First-principles data

Calculations on neutral Pt on the Fe site (PtFe) in Pt₄Co₃Fe in I4/mmm, No. 139 (periodic cell with 32 atoms) with PBEsol+DMFT yield a largest lasting magnetic moment of any d shell in the paramagnetic regime of 2.718 Bohr magnetons and a highest instantaneous on-site magnetic moment of the d electrons of 2.908 Bohr magnetons.